{"formula": "KRb₂InCl₆", "sg": "No. 148", "xc": "HSE", "computed bandgap [eV]": 5.2}
{"formula": "Ag₄Si", "sg": "No. 229", "xc": "GGA-PBEsol", "remark": "without LO-TO splitting", "top zone-centre optical mode [cm^-1]": 326}
{"formula": "AlBPSb", "sg": "No. 156", "case": "+2% biaxial strain parallel to (0001), zero out-of-plane strain", "xc": "GGA-PBEsol", "strain energy per atom [meV atom⁻¹]": 10.51, "average in-plane stress (tensile positive) [GPa]": 4.208}
{"formula": "Y2ZnAl3", "sg": "P3m1", "xc": "GGA-PBEsol", "in-plane ρλ product [10⁻¹⁶ Ω m²]": 18.11, "ρ_0λ along c [10⁻¹⁶ Ω m²]": 31.86, "ν (Hill average)": 0.188, "polycrystalline longitudinal sound velocity [km s⁻¹]": 6.039, "isotropic aggregate V_S [km s⁻¹]": 3.742, "θ_D^el [K]": 450.7}
{"formula": "InGa₃Sb₃As", "sg": "No. 25", "xc": "SOGGA", "softest optical mode frequency at q = 0 (negative if unstable) [cm^-1]": 36.05}
{"formula": "LiNbO3-type MgTiO₃", "sg": "No. 161", "case": "ε_[11-20] = -1%, uniaxial", "xc": "HSE", "computed E_g^dir [eV]": 5.317, "lab value": "unstrained MgTiO3 (geikielite, R-3): band gap = 3.7 eV"}
{"formula": "BaTaBiO₆", "sg": "No. 149", "xc": "r²SCAN", "heat of formation [eV/atom]": -2.3}
{"formula": "TaAl", "sg": "No. 11", "xc": "r²SCAN", "density of states within about 0.2 eV of the Fermi energy [states/eV per atom]": 0.434, "avg. Fermi velocity v_F [10⁵ m/s]": 4.684, "ħω_p (directional average) [eV]": 4.377, "direction-averaged ρλ [10⁻¹⁶ Ω m²]": 14.28}
{"formula": "Sn₂TaNbO₇", "sg": "No. 8", "xc": "r²SCAN", "electron band mass [m_e]": 1.18}
{"formula": "Ba5Bi2O2", "sg": "P4/mmm", "xc": "HISS+SOC", "Hill-averaged shear modulus G_H [GPa]": 16.94, "VRH Young's modulus [GPa]": 44.51, "single-crystal elastic constant C11 [GPa]": 56.38, "single-crystal elastic constant C12 [GPa]": 45.72, "single-crystal elastic constant C13 [GPa]": 20.81, "single-crystal elastic constant C33 [GPa]": 71.13}
{"formula": "Cd₂HfSnO₆", "sg": "No. 146", "xc": "GLLB-SC", "computed bandgap [eV]": 4.0}
{"formula": "Ba₃MoO₆", "sg": "No. 12", "xc": "HISS+SOC", "incompressibility [GPa]": 105}